First-principles data

According to PW91, a neutral S monovacancy (next to 3 Sn) in rhombohedral WSn3S8 in R-3m, no. 166 (supercell of 24 atoms) (remark: doubtful: the average over energy may be far from the value at the Fermi level itself, and can even change the other way) has a mean density of states in a window of roughly ±0.4 eV centred on EF of 0.072 states/eV per atom. At the DFT (PBEsol) level, a neutral native C interstitial in cubic dititanium carbide (supercell of 24 atoms) shows a mean density of states in a window of roughly ±0.4 eV centred on EF of 0.516 states/eV per atom. At the r2SCAN+rVV10 level, Zn incorporated on the Ga sublattice in hexagonal Zr3Nb2Ga3 in P63/mcm, no. 193 (1 of 12 replaced) shows a mean density of states in a window of roughly ±0.4 eV centred on EF of 0.619 states/eV per atom. According to optB88-vdW, B substituting for C in NbSiC2 in P-4m2 (1 in 16) (remark: doubtful) has a mean density of states in a window of roughly ±0.4 eV centred on EF of 0.527 states/eV per atom. According to DFT (r2SCAN), a neutral Ru-on-Th antisite in tetragonal ThRu2 in I41/amd, no. 141 (+1% biaxial strain in the (001) plane, 24-atom supercell) has a mean density of states in a window of roughly ±0.4 eV centred on EF of 1.124 states/eV per atom. According to DFT (PBE), a neutral Se monovacancy in monoclinic Cd3SeTe2 in C2, no. 5 (supercell of 24 atoms) (remark: doubtful: the average over energy may be far from the value at the Fermi level itself, and can even change the other way) has a mean density of states in a window of roughly ±0.4 eV centred on EF of 0.014 states/eV per atom. According to DFT (PBEsol), P substituting for C in Nb2CSn MAX phase in P63/mmc (1 in 8) has a mean density of states in a window of roughly ±0.4 eV centred on EF of 0.509 states/eV per atom. At the DFT (PBEsol) level, Zn substituting for Mn in AuMnSn in F-43m (25% Zn) shows a mean density of states in a window of roughly ±0.4 eV centred on EF of 0.346 states/eV per atom, a spin polarization near the Fermi level of 7.29 %, a net spin magnetization integrated over the cell of 11.7 Bohr magnetons and a maximum site-projected spin moment of 3.869 Bohr magnetons. According to AM05, a neutral Nb-on-Al antisite (site 5 of 6) in orthorhombic TiTa2NbAl12 in Pmmm, no. 47 (supercell of 32 atoms) has a mean density of states in a window of roughly ±0.4 eV centred on EF of 0.314 states/eV per atom. At the DFT (PBE) level, rhombohedral ordered Hf0.4Ti0.6C in R-3m, no. 166 shows a mean density of states in a window of roughly ±0.4 eV centred on EF of 0.165 states/eV per atom. At the DFT (r2SCAN) level, cubic trivanadium silicide (remark: doubtful) shows a mean density of states in a window of roughly ±0.4 eV centred on EF of 1.102 states/eV per atom. According to DFT (PBEsol), W incorporated on the Nb sublattice (3-fold site) in trigonal Ta2NbN3 in P3, no. 143 (1 of 6 replaced) has a mean density of states in a window of roughly ±0.4 eV centred on EF of 0.156 states/eV per atom. At the DFT (PBEsol) level, N incorporated on the C sublattice (next to 3 Si and 1 Ta) in hexagonal TaSiC2 in P63mc, no. 186 (1 of 16 replaced) shows a mean density of states in a window of roughly ±0.4 eV centred on EF of 0.392 states/eV per atom. According to vdW-DF-C09, Zr incorporated on the Nb sublattice (8-fold site) in monoclinic Nb2W2Mo in Cm, no. 8 (10% Zr doping) has a mean density of states in a window of roughly ±0.4 eV centred on EF of 0.583 states/eV per atom. At the DFT (PBEsol) level, O incorporated on the N sublattice (next to 2 Nb and 4 Ta) in orthorhombic TaNb3CN3 in Pmm2, no. 25 (8.33% O doping) shows a mean density of states in a window of roughly ±0.4 eV centred on EF of 0.296 states/eV per atom. According to DFT-LDA, Hf2Ti2NbN5 in Imm2 has a mean density of states in a window of roughly ±0.4 eV centred on EF of 0.424 states/eV per atom. At the AM05 level, RbFe2Bi2 in I4/mmm shows a mean density of states in a window of roughly ±0.4 eV centred on EF of 0.539 states/eV per atom, a spin polarization near the Fermi level of -0.01 % and a maximum site-projected spin moment of 2.287 Bohr magnetons. At the DFT (r2SCAN) level, Ta4NbMo3C6 in Pm shows a mean density of states in a window of roughly ±0.4 eV centred on EF of 0.375 states/eV per atom and a Ta2Nb2C3–Ta2Mo2C3 mixing energy (R3m endmembers as reference) of -46.18 meV per atom. According to DFT (PBE), a neutral C-on-N antisite in tetragonal W2Cr2CN in P4mm, no. 99 (supercell of 24 atoms) has a mean density of states in a window of roughly ±0.4 eV centred on EF of 0.471 states/eV per atom. At the DFT (r2SCAN) level, Cu incorporated on the Ir sublattice in C15 SrIr2 (1 of 16 replaced) shows a mean density of states in a window of roughly ±0.4 eV centred on EF of 0.775 states/eV per atom. According to DFT-LDA, a neutral Si vacancy in orthorhombic PtSi in Pnma (32-atom cell) has a mean density of states in a window of roughly ±0.4 eV centred on EF of 0.233 states/eV per atom. At the DFT (PBEsol) level, C incorporated on the N sublattice in trigonal Ga2NP in P3m1, no. 156 (11.1% C doping) shows a mean density of states in a window of roughly ±0.4 eV centred on EF of 0.099 states/eV per atom. At the DFT (PBEsol) level, trigonal Hf2ZrCN2 in P3m1, no. 156 shows a mean density of states in a window of roughly ±0.4 eV centred on EF of 0.277 states/eV per atom. At the DFT (PBE) level, a neutral Ga monovacancy (site 5 of 6) in triclinic Ga6N3P2As in P1, no. 1 (supercell of 24 atoms) shows a mean density of states in a window of roughly ±0.4 eV centred on EF of 0.129 states/eV per atom. At the DFT (r2SCAN) level, Ba incorporated on the K sublattice in tetragonal KCu4Se3 in P4/mmm, no. 123 (1 of 4 replaced) shows a mean density of states in a window of roughly ±0.4 eV centred on EF of 0.387 states/eV per atom. According to PBE+rVV10L, cubic ordered Hf0.25Zr0.75C in Pm-3m, no. 221 has a mean density of states in a window of roughly ±0.4 eV centred on EF of 0.155 states/eV per atom and a HfC–ZrC mixing energy (Fm-3m endmembers as reference) of 3.035 meV per atom. At the DFT (PBEsol) level, Ga incorporated on the Fe sublattice in tetragonal SrFeO2 in P4/mmm, no. 123 (1 of 8 replaced) shows a mean density of states in a window of roughly ±0.4 eV centred on EF of 0.399 states/eV per atom, a spin polarization near the Fermi level of -66.87 %, a net spin magnetization integrated over the cell of 21.38 Bohr magnetons and a maximum site-projected spin moment of 3.043 Bohr magnetons. At the rev-vdW-DF2 level, hexagonal Ta2VN3 in P-6, no. 174 (remark: doubtful) shows a mean density of states in a window of roughly ±0.4 eV centred on EF of 0.306 states/eV per atom. According to DFT (PBEsol), rhombohedral GST-124 in R-3m, no. 166 has a mean density of states in a window of roughly ±0.4 eV centred on EF of 0.467 states/eV per atom. According to DFT (PBEsol), Ag incorporated on the Ni sublattice (next to 4 Ni and 8 Zn) in tetragonal CuNi3Zn4 in I4/mmm, no. 139 (biaxial ε∥ = +1.6% on (001), 16.7% Ag) has a mean density of states in a window of roughly ±0.4 eV centred on EF of 0.411 states/eV per atom. At the r2SCAN+SOC level, a neutral N-on-C antisite in TiTaCN in R3m (28-atom cell) shows a mean density of states in a window of roughly ±0.4 eV centred on EF of 0.331 states/eV per atom. At the DFT (r2SCAN) level, CaMg4Y in P-6m2 shows a mean density of states in a window of roughly ±0.4 eV centred on EF of 0.716 states/eV per atom.